Computed values

Task: estimate the PBEsol result for Ga₂ZrFe₂ in I4/mmm, No. 139.
Answer: formation energy -0.28 eV/atom

Task: estimate the r2SCAN result for Fe₂ThSi₂ in I4/mmm, No. 139 (-3.6% [100] uniaxial strain).
Answer: lowest optical phonon at the zone centre (negative if imaginary) 132.2 cm⁻¹